compound	symmetry	theory	mean Bader basin volume (W) [Å³]	mean Bader basin volume (Te) [Å³]	mean Bader basin volume (O) [Å³]
WO5Te	Cc	DFT (r2SCAN)	8.9	16.4	14.7